First-principles data

crystal  system  theory  result
aqueous [Cd(H3SiO4)(H2O)5]⁺  octahedral, singlet, ligand bound by 1 O, protonated at O ×3; ligand, in any protonation state: silicate  ωB97M-V/SMD//B3LYP-D4 with no outer waters  intrinsic atomic orbital charge on Cd 1.59 e; intrinsic atomic orbital charge on the H3SiO4 ligand -0.77 e; mean intrinsic atomic orbital charge per water ligand 0.04 e; intrinsic atomic orbital charge on the most positive H 0.431 e
neutral complex [CdCl(OH)(H2O)3] in water  distorted trigonal bipyramidal, singlet  ωB97M-V/SMD//B3LYP-D4 with no outer waters  intrinsic atomic orbital charge on Cd 1.51 e; intrinsic atomic orbital charge on the Cl ligand -0.81 e; intrinsic atomic orbital charge on the hydroxide ligand -0.83 e; mean intrinsic atomic orbital charge per water ligand 0.04 e; intrinsic atomic orbital charge on the most positive H 0.428 e